Calculated properties

C49 TiSi2 (space group Cmcm) (+1.5% biaxial strain in the (001) plane, other dimensions held) was studied in PET-OMat-S (machine-learned potential), where its E(ε) − E(0) equals 5.503 meV atom⁻¹ and its direction-averaged in-plane stress σip (positive for tension) equals 3.958 GPa.
Within SevenNet-0 (machine-learned potential), the gallium aluminum sulfide GaAlS₃ (space group C2/m) is found to have a bulk modulus K of 73 GPa.
WS3 (space group Pm-3m) was studied in PBEsol, where its volume equals 25.0 Å³/atom.
the platinum telluride Pt₅Te₄ (space group P2₁/c) was studied in r²SCAN, where its volume equals 21.8 Å³/atom.
Within GFN1-xTB (tight binding), wurtzite GeSi (space group P6₃mc) (uniaxial strain ∥ [11-20]: -1.5%) is found to have a wavenumber of the lowest-lying optical phonon at the Brillouin zone centre (negative if imaginary) of 61.50 cm^-1.
NaMgAs (space group P4/nmm) (-1.5% biaxial strain in the (001) plane) was studied in PBEsol, where its E(ε) − E(0) equals 2.462 meV atom⁻¹ and its direction-averaged in-plane stress σip (positive for tension) equals -1.181 GPa.
Within r²SCAN+rVV10, the zirconium tantalum niobium nitride ZrTa₂NbN₄ (space group Cmmm) (P = 3 GPa) is found to have a DOS within ~0.2 eV of EF of 0.371 states/eV per atom.
Within Stillinger-Weber (force field), SeTeZn₂ (space group P3m1) is found to have a G_VRH of 30.06 GPa, a Young's modulus (Voigt–Reuss–Hill average) of 79.37 GPa, a C11 of 131.6 GPa, a C12 of 62.49 GPa, a C13 of 45.43 GPa and a C33 of 102.7 GPa.
Within PBEsol, K2NiF4-type strontium orthotitanate (P = 2 GPa) (remark: doubtful) is found to have a CBM effective mass of 0.58 m0.
Pb2GeSn (space group R3m) was studied in PW91, where its DOS within ~0.2 eV of EF equals 0.277 states/eV per atom.
Within PBE+U, Fe2V3NiO8 (space group Cm) is found to have a unit-cell edge length a of 10.52 Å, a b-axis length of 6.035 Å, a unit-cell parameter c of 6.002 Å and a β angle of the conventional unit cell of 124.7 degrees.
Within PBE+D3(BJ), BiSbTe₃ (space group Cm) is found to have a mass per unit volume of 7.329 g/cm³ and a mean NN distance of 3.057 Å.
A 2D form of Ge₂S₄Se₃Sn₂Te (in-plane strain: +0.8%, biaxial) was studied in HSE03, where its work function equals 5.71 eV.
Within TPSS, Sr2TiMnS6 (space group Fm-3m) is found to have a net spin moment of 0.30 μB per atom.
Within PBE, Ge₂PbSi (space group F-43m) is found to have a DOS within ~0.4 eV of EF of 0.175 states/eV per atom, a ΔE relative to the P-4m2 configuration of 18.10 meV atom⁻¹, a G_VRH of 28.21 GPa, a Young's modulus (Voigt–Reuss–Hill average) of 70.39 GPa, a frequency of the highest optical mode at Γ in the computed cell of 330.8 cm^-1 and a polycrystalline Poisson's ratio ν (Hill average) of 0.248.
the titanium iridium silicide TiIrSi₄ (space group Amm2) was studied in r²SCAN, where its mass per unit volume equals 7.023 g/cm³, its mean NN distance equals 2.495 Å, its unit-cell edge length a equals 3.696 Å, its b-axis length equals 3.583 Å, its unit-cell parameter c equals 12.58 Å and its avg. NN distance at the Ir site (10 neighbors) equals 2.606 Å.